interstitial H in a non-crystalline In-Al-Zn mixed oxide (In:Al:Zn = 3:1:2 by moles of metal), q = -1, H attached to an O that binds In at 2.17 Å, 2.21 Å and 2.36 Å, with the second-nearest O 1.83 Å from H by r2SCAN (remark: a learned potential made the glass; this method's wavenumbers just missed their lab check) → harmonic ν(O-H) 3366 cm-1, O–H bond distance 0.982 Å, Bader charge of H 0.59 e